DFT-PBE gives Ge on the Ga site in In$_{3}$GaO$_{6}$ (R3) (1 in every 4 substituted) (remark: doubtful) a calculated widest gap near the Fermi level of 0.928 eV.
DFT-PBEsol predicts that As on the S site in Zn$_{3}$SSe$_{2}$ (P3m1) (1 in every 4 substituted) has a calculated widest gap near the Fermi level of 1.262 eV and a calculated gap between filled and empty levels of 0.000 eV.
PBE0@PBE predicts that SrIn$_{2}$As$_{2}$ (P6$_{3}$/mmc) (remark: doubtful: the k-points may have missed a band edge, or a crossing of bands) has a calculated widest gap near the Fermi level of 0.411 eV and a calculated gap between filled and empty levels of 0.411 eV.
HSE06@PBE gives ZnSiO$_{3}$ (Cm) a calculated widest gap near the Fermi level of 2.569 eV and a calculated gap between filled and empty levels of 2.569 eV.